Computed values

tetragonal CoNiLiF6 (space group P42nm) was studied in r²SCAN, where its D_calc equals 4.17 g/cm³, its E_hull (compound itself excluded from the hull) equals -6 meV per atom and its crystal binding energy relative to isolated atoms equals 4.25 eV atom⁻¹.